Computed values

compound	space group	method	⟨dNN⟩ (Rb site, 6-fold coordination) [Å]
RbO2Cl	C2/c	DFT (PBEsol)	2.906